Computed values

Q: What does r2SCAN+rVV10 give for Zn$_7$Mg$_5$O$_{12}$ (Pm)?
A: The electron effective mass for density of states calculations is 0.29 m0, the density of states effective mass of holes m$_{dh}$ is 5.99 m0, the minimum energy separation to the next conduction band for states near the CBM is 2.31 eV, the minimum directional electron effective mass is 0.29 m0, the electron effective mass in the heaviest direction is 0.30 m0 and the energy of the lowest opposite-spin conduction state above the conduction band minimum is 0.00 eV.

Q: What does a calculation of effective masses (r2SCAN on HSE06's structure, without spin-orbit coupling) give for LiBS$_2$ (I$\bar{4}$2d)?
A: The electron effective mass for density of states calculations is 0.43 m0, the density of states effective mass of holes m$_{dh}$ is 0.53 m0, the avg. m$_h$* is 0.55 m0, the minimum energy separation to the next conduction band for states near the CBM is 2.38 eV, the minimum directional electron effective mass is 0.31 m0 and the electron effective mass in the heaviest direction is 0.51 m0.

Q: What does r2SCAN meta-GGA give for Al$_2$CuLiS$_4$ (Pc)?
A: The electron effective mass for density of states calculations is 0.29 m0, the density of states effective mass of holes m$_{dh}$ is 7.71 m0, the minimum energy separation to the next conduction band for states near the CBM is 0.52 eV, the minimum directional electron effective mass is 0.25 m0, the electron effective mass in the heaviest direction is 0.34 m0 and the energy of the lowest opposite-spin conduction state above the conduction band minimum is 0.00 eV.

Task: estimate the r2SCAN+rVV10, without spin-orbit coupling, at 300 K result for PbBaS$_2$ (Amm2).
Answer: electron effective mass for density of states calculations 1.27 m0 and density of states effective mass of holes m$_{dh}$ 0.91 m0

Q: What does r2SCAN+rVV10, without spin-orbit coupling, at 300 K give for AuAc$_3$SiSe$_7$ (P6$_3$)?
A: The electron effective mass for density of states calculations is 1.16 m0 and the density of states effective mass of holes m$_{dh}$ is 2.75 m0.

Q: What does r2SCAN+rVV10 give for KSrBi(BO3)2 (P21/m)?
A: The electron effective mass for density of states calculations is 1.00 m0, the density of states effective mass of holes m$_{dh}$ is 3.37 m0, the minimum energy separation to the next conduction band for states near the CBM is 0.00 eV, the minimum directional electron effective mass is 0.57 m0, the electron effective mass in the heaviest direction is 0.67 m0 and the energy of the lowest opposite-spin conduction state above the conduction band minimum is 0.00 eV.

Q: What does r2SCAN+rVV10 give for MgLi$_6$Te$_4$ (Cmcm)?
A: The electron effective mass for density of states calculations is 0.59 m0, the density of states effective mass of holes m$_{dh}$ is 2.17 m0, the minimum energy separation to the next conduction band for states near the CBM is 0.10 eV, the minimum directional electron effective mass is 0.34 m0, the electron effective mass in the heaviest direction is 0.40 m0 and the energy of the lowest opposite-spin conduction state above the conduction band minimum is 0.00 eV.

Task: estimate the r2SCAN meta-GGA result for Cu$_2$SrO$_2$ (I4$_1$/amd).
Answer: electron effective mass for density of states calculations 0.46 m0, density of states effective mass of holes m$_{dh}$ 3.44 m0, r²SCAN mean hole effective mass m$_h$* 1.88 m0, minimum energy separation to the next conduction band for states near the CBM 0.00 eV, minimum directional electron effective mass 0.46 m0 and electron effective mass in the heaviest direction 0.55 m0

Task: estimate the r2SCAN meta-GGA result for BaSnF6 (R-3).
Answer: electron effective mass for density of states calculations 0.67 m0, density of states effective mass of holes m$_{dh}$ 27.78 m0, minimum energy separation to the next conduction band for states near the CBM 4.45 eV, minimum directional electron effective mass 0.67 m0, electron effective mass in the heaviest direction 0.70 m0 and energy of the lowest opposite-spin conduction state above the conduction band minimum 0.00 eV

Task: estimate the r2SCAN, without spin-orbit coupling, at 300 K result for NdAlO3 (R-3c).
Answer: electron effective mass for density of states calculations 1.56 m0 and density of states effective mass of holes m$_{dh}$ 5.52 m0

Q: What does r2SCAN+rVV10, without spin-orbit coupling, at 300 K give for 6H-BN?
A: The electron effective mass for density of states calculations is 1.63 m0 and the density of states effective mass of holes m$_{dh}$ is 1.57 m0.